{"compound": "Mo at the symmetric [1-100] tilt grain boundary with (11-23) boundary plane in hcp Ru", "system": "replacing ruthenium 2.6 Å from the grain-boundary plane, one solute atom for every 0.83 nm²", "method": "DFT (r2SCAN)", "remark": "this method missed its lab check", "ΔE_seg (bulk Ru substitutional reference, negative = exothermic segregation) [eV]": -0.06}